DFT results

r²SCAN+rVV10 run on InBN2 (Pmm2, No. 25) finished: crystallographic density Dx = 5.182 g/cm3, mean nearest-neighbour distance = 1.596 angstrom, cell parameter a = 2.855 angstrom, unit cell dimension b = 6.222 angstrom, c-axis lattice parameter = 5.542 angstrom, avg. NN distance at the In site (3 neighbors) = 2.021 angstrom
PBEsol run on GeHf3O8 (P3, No. 143) finished: crystallographic density Dx = 3.829 g/cm3, mean nearest-neighbour distance = 1.850 angstrom, cell parameter a = 6.044 angstrom, c-axis lattice parameter = 10.09 angstrom, avg. NN distance at the Hf site (4 neighbors) = 1.929 angstrom